| Crystal | Space group | Theory | Result |
|---|---|---|---|
| Be₂ZnTe₃ | Cc | r2SCANh, of the electrons alone, at long wavelengths | refractive index anisotropy (Δn) 0.016; refractive index (RI) 2.638 |
| Ra₄OF₆ | P4₂/nmc | r2SCAN meta-GGA | density 6.60 g/cc; signed distance to the hull of all other phases (positive above) 27 meV/atom; cohesive energy of the solid 5.03 eV atom⁻¹ |